{"formula": "Pb4Sn2SeSTe4", "sg": "C2", "xc": "r²SCAN", "remark": "doubtful: the cell and its end members may not have kept one structure", "energy of mixing from Pb2SnSeTe2 and Pb2SnSTe2 in the Imm2 structure [meV/atom]": -0.047}